First-principles data

Formula	Symmetry	System	Theory	Remark	Result
monoclinic HfO2	-	carbon–fluorine complex (C(O)–F(i)), charge 0, spin 1/2, on the O site with 3 Hf at a mean 2.08 Å, about C1 symmetry, nucleus: O with 3 Hf at 2.02 to 2.11 Å, 2.69 Å from the atom with the most spin	r²SCAN on HSE06 geometries	a lower, rearranged state exists; in a test radical the isotropic part was over 25% off the all-electron value	¹⁷O isotropic hyperfine coupling constant -9.54 MHz; anisotropic part b of the ¹⁷O hyperfine interaction (A∥ = a_iso + 2b) -3.04 MHz
ZnGaInO4	P2/m	vacant zinc site, Ga and Zn ordered in rows, charge +1, spin 1/2, about C1 symmetry, nucleus: O with 1 O at 1.32 Å and 1 In at 2.37 Å, part of the defect and with the most spin	HSE06	the state is in doubt	¹⁷O isotropic hyperfine coupling constant -54.9 MHz; anisotropic part b of the ¹⁷O hyperfine interaction (A∥ = a_iso + 2b) -99.4 MHz; nuclear quadrupole coupling constant of ¹⁷O 18.2 MHz; η 0.62; ∫(ρ↑ − ρ↓) dV over the atom's Voronoi cell 0.579 electrons; site-projected net spin of s character (PAW sphere) 0.011 electrons
MgO	Fm-3m	P on O's site, charge 0, spin 1/2, about D3d symmetry, nucleus: O with 6 Mg at 2.09 to 2.18 Å, 3.01 Å from the atom with the most spin, mean of 6 alike	DD-PBE0 on HSE06 geometries	-	¹⁷O isotropic hyperfine coupling constant -18.4 MHz; anisotropic part b of the ¹⁷O hyperfine interaction (A∥ = a_iso + 2b) -6.43 MHz; nuclear quadrupole coupling constant of ¹⁷O -0.54 MHz; ∫(ρ↑ − ρ↓) dV over the atom's Voronoi cell 0.039 electrons
alpha-quartz SiO2	P3221	Al on Si's site next to interstitial Cu, charge +1, spin 1/2, about C1 symmetry, nucleus: O with 1 Si at 1.64 Å, 1 Al at 1.81 Å and 1 Cu at 1.86 Å, 1.86 Å from the atom with the most spin	HSE06	-	¹⁷O isotropic hyperfine coupling constant -31.6 MHz; anisotropic part b of the ¹⁷O hyperfine interaction (A∥ = a_iso + 2b) -14.0 MHz; nuclear quadrupole coupling constant of ¹⁷O 4.76 MHz; η 0.40; ∫(ρ↑ − ρ↓) dV over the atom's Voronoi cell 0.074 electrons; site-projected net spin of s character (PAW sphere) 0.004 electrons
wurtzite ZnO	P63mc	Sb on Zn's site, charge +2, spin 1/2, about C3v symmetry, nucleus: O with 4 Zn at 1.97 to 2.05 Å, 3.11 Å from the atom with the most spin	HSE06	this charge is never the stable one	¹⁷O isotropic hyperfine coupling constant -11.7 MHz; anisotropic part b of the ¹⁷O hyperfine interaction (A∥ = a_iso + 2b) -2.57 MHz; nuclear quadrupole coupling constant of ¹⁷O 0.37 MHz; η 0.00; ∫(ρ↑ − ρ↓) dV over the atom's Voronoi cell 0.017 electrons; site-projected net spin of s character (PAW sphere) 0.001 electrons
bixbyite In2O3	Ia-3	Ru on In's site, charge +2, spin 3/2, on the In site with 6 O at a mean 2.18 Å, about S6 symmetry, nucleus: O with 4 In at 2.10 to 2.26 Å, 4.04 Å from the atom with the most spin, mean of 6 alike	r²SCAN on HSE06 geometries	in a test radical the isotropic part was over 25% off the all-electron value	¹⁷O isotropic hyperfine coupling constant -2.68 MHz; anisotropic part b of the ¹⁷O hyperfine interaction (A∥ = a_iso + 2b) -0.78 MHz
ordered Hf0.5Zr0.5O2	Pc	lanthanum substituting for hafnium, polar orthorhombic phase, Hf and Zr in alternate (001) planes, charge +1, spin 1, about C1 symmetry, nucleus: O with 1 O at 2.08 Å, 1 Hf at 2.11 Å, 1 Zr at 2.12 Å and 1 La at 2.32 Å, 5.25 Å from the atom with the most spin	r²SCAN on HSE06 geometries	a lower, rearranged state exists; the defect's images may have set the spin's place; in a test radical the isotropic part was over 25% off the all-electron value	¹⁷O isotropic hyperfine coupling constant -40.8 MHz; anisotropic part b of the ¹⁷O hyperfine interaction (A∥ = a_iso + 2b) -40.8 MHz
sapphire (Al2O3)	-	silicon–vacancy complex (Si(Al)–Vac(Al)), charge 0, spin 1, about C1 symmetry, nucleus: O with 4 Al at 1.85 to 2.08 Å, 2.3 Å from the atom with the most spin, mean of 2 alike	r²SCAN on HSE06 geometries	in a test radical the isotropic part was over 25% off the all-electron value	¹⁷O isotropic hyperfine coupling constant -17.9 MHz; anisotropic part b of the ¹⁷O hyperfine interaction (A∥ = a_iso + 2b) -11.9 MHz
monoclinic ZrO2	-	arsenic substituting for oxygen, charge +2, spin 1/2, on the O site with 3 Zr at a mean 2.09 Å, about C1 symmetry, nucleus: O with 3 Zr at 2.04 to 2.15 Å, 2.67 Å from the atom with the most spin	HSE06	this charge is never the stable one	¹⁷O isotropic hyperfine coupling constant -15.4 MHz; anisotropic part b of the ¹⁷O hyperfine interaction (A∥ = a_iso + 2b) -6.34 MHz; nuclear quadrupole coupling constant of ¹⁷O -0.83 MHz; η 0.62; ∫(ρ↑ − ρ↓) dV over the atom's Voronoi cell 0.042 electrons; site-projected net spin of s character (PAW sphere) 0.002 electrons
sinoite (Si2N2O)	-	vacancy–hydrogen complex (Vac(O)–H(i)), charge -2, spin 1/2, about C1 symmetry, nucleus: O with 2 Si at 1.62 to 1.64 Å, 3.73 Å from the atom with the most spin	DD-PBE0 on HSE06 geometries	-	¹⁷O isotropic hyperfine coupling constant -7.25 MHz; anisotropic part b of the ¹⁷O hyperfine interaction (A∥ = a_iso + 2b) -2.18 MHz; nuclear quadrupole coupling constant of ¹⁷O -5.01 MHz; ∫(ρ↑ − ρ↓) dV over the atom's Voronoi cell 0.026 electrons